crystal  symmetry  system  method  result
PtTi₂  I4/mmm  -  HSE06  θD from elastic constants 367.9 K
Zn₆S₅Te  Cm  uniaxial strain ∥ [010]: +2%, transverse dimensions constant  PBEsol  min. optical phonon freq. at Γ (imag. as negative) 46.74 cm-1
CuAuTi₄  P4/mmm  lattice fixed to that of Ti₄NiCu  HISS  calculated VBM–CBM gap 0.0 eV
TaIr  P4/mmm  -  PET-OMAD-S (machine-learned potential)  elastic constant C44 126.0 GPa; νH 0.330; polycrystalline P-wave velocity 4.609 km/s; S-wave velocity of the polycrystalline material 2.325 km/s; θD from elastic constants 310.5 K
Fe₂SrS₄  I4/m  lattice fixed to that of BaFe₂S₄  HSE06  min. optical phonon freq. at Γ (imag. as negative) -60.95 cm-1
TiV2TaC4  R3m  -  PET-OMat-S (machine-learned potential)  min. optical phonon freq. at Γ (imag. as negative) 112.7 cm-1
ordered Mg₀.₅Zn₀.₅Te  R3m  -  WC  calculated VBM–CBM gap 1.2 eV
ordered Sn₀.₄Si₀.₁Ge₀.₅  Imm2  -2% isotropic strain within the (010) plane  MACE-MPA-0 (machine-learned potential)  strain energy Es 5.863 meV per atom; half-trace of the in-plane stress tensor (compression negative) -1.733 GPa